Simulation summary

An O atom (bonded to 1 In, 1 Ga and 2 Zn; 3.10 Å from the defect) at interstitial H (charge -1; as H on metal; nearest metals Zn at 1.7 Å, In at 2.0 Å, Zn at 2.1 Å, Ga at 2.7 Å and Ga at 3.4 Å) in melt-quenched amorphous InGaZnO<sub>4</sub> (quench rate 270 K/ps) was studied in HSE06 on r2SCAN geometries (remark: such values missed their lab check; a learned potential made the glass; usually not the lowest form at this charge), where its quadrupole coupling C_Q of ¹⁷O equals -2.38 MHz.